HSE06 gives La on Hf's site in HfO2 (space group Pca21) (charge +1, spin 1, about C1 symmetry, nucleus: Hf with 7 O at 2.02 to 2.23 Å, 2.19 Å from the atom with the most spin) (remark: a lower, rearranged state exists; the defect's images may have set the spin's place; the electron may be partly the host's own; the isotropic part lacks core polarization) a ¹⁷⁷Hf principal hyperfine coupling constant (smallest in magnitude) of -10.9 MHz, a ¹⁷⁷Hf HFC principal value A$_{ii}$ (second largest in magnitude) of -11.5 MHz and a hafnium-177 hyperfine interaction tensor eigenvalue farthest from zero of -12.4 MHz.